DFT results

InSb-I
functional: DFT (LDA)
bulk elastic modulus: 48 GPa
experiment: bulk modulus = 47 GPa (zincblende)

Y₃Hf₃CoHg₂ [#38], neutral Y antisite on the Hf site (next to 2 Co), supercell of 27 atoms
functional: DFT-PBEsol
average DOS within approximately ±0.4 eV of the Fermi level: 1.125 states/eV per atom

CoPtNi [#44]
functional: DFT-PBE
net magnetic moment μ: 1.0 μ_B/atom

BaSnGe₂ [#63], (001) surface, 7.8 Å thin film
functional: revPBE+D3(BJ)
remark: doubtful
Fermi-level density of states: 0.127 states/eV per atom

Cd3Hg3SSe5 [P3m1], neutral S-on-Hg antisite (site 2 of 3), 36-atom cell, from the pure elements
functional: PET-OMat-S (machine-learned potential)
ΔEf: 1.8 eV

ZnTa₂O₆ [#5]
functional: DFT-PBEsol
calculated energy band gap: 3.8 eV
experiment: ZnTa2O6 (Pbcn): band gap = 4.36 eV

ZrSnS4 [P2/m], sheet, 1 layer
functional: r2SCAN+rVV10
remark: doubtful: it includes the strain energy of another functional's geometry
formation energy from the elements: -1.1 eV per atom

FeB [#62], (001) surface, 7.9 Å thin film
functional: DFT-PBE
average DOS within approximately ±0.2 eV of the Fermi level: 0.650 states/eV per atom
DOS spin polarization near EF: -42.14 %
maximum spin magnetic moment on a single atom: 1.891 Bohr magnetons